CH2CHC(O)CHC(a) → CHCHC(O)CHC(a) + H(a) on the Ru(0001) facet by r2SCAN+rVV10//rev-vdW-DF2 (remark: not checked against measurements) -> reaction energy for separately adsorbed reactants and products -0.27 eV
amorphous SiO2 with 4.1 OH per nm², reaction O-H* + CoCp2 → O-Co(C5H5)* + CpH (CoCp2 = bis(cyclopentadienyl)cobalt) at a full inhibitor layer of bis(dimethylamino)dimethylsilane (bound by SiMe2(NMe2)2 + H* → SiC4H12N* + C2H7N; 2.1 per nm²), 1.45 nm² cell by HSE06-D3(BJ)//r2SCAN+rVV10 (remark: not checked against measurements; its electronic state is in doubt; one patch of a glass that a learned potential made; the slab has a lower form) -> reaction energy from the separated reactants to the separated products 0.84 eV
reaction MoH2Cp2* → MoHCp2* + H* on Mo(321) by r2SCAN+rVV10//rev-vdW-DF2 (remark: this method puts whole depositions too far uphill) -> reaction energy for separately adsorbed reactants and products -1.23 eV
decomposition of adsorbed Rh(CH3)F5 to adsorbed RhF5 and adsorbed CH3 on the Rh(111) surface by rev-vdW-DF2 (remark: this method puts whole depositions too far uphill) -> reaction energy for separately adsorbed reactants and products -0.60 eV